Calculated properties

Q: What does r2SCAN+rVV10 give for a surface N atom (bonded to 3 Ga, and to Hf of the adsorbate; level with the adsorbate-free surface's top heavy atom) beside the adsorbed product of the step Hf(NMe2)4 → Hf(NMe2)3* + NMe2* on clean GaN(10-10) (adsorbed at an areal density of 1.01/nm²) (remark: the product may have lower forms)?
A: The min. N-Ga bond distance is 1.93 Å, the maximum N–Ga bond length is 1.95 Å and the distance from surface N to the bonded Hf atom of the adsorbate is 2.13 Å.